DFT results

Crystal, Space group, System, Method, Remark, Result
rhodium aluminide (RhAl), "Pm-3m, No. 221", lanthanum on the rhodium site, r2SCAN meta-GGA, not checked against measurements; may not be converged with the cell's size, solution energy (against bulk La and bulk Rh) 6.48 eV
amorphous phase of In-Ga-Zn-O with 1:2:1 cation stoichiometry, -, nearest metal to an H on metal at interstitial H (charge -1), LAK ΔSCF on r2SCAN geometries, not checked against measurements; a learned potential made the glass; most sites include a lasting rearrangement of the glass; most sites probably have a lower form, scatter (1σ) of the core-level Ga 2p binding-energy shift (over 15 sites where that is Ga) 0.33 eV; scatter (1σ) of the core-level Zn 2p binding-energy shift (over 12 sites where that is Zn) 0.28 eV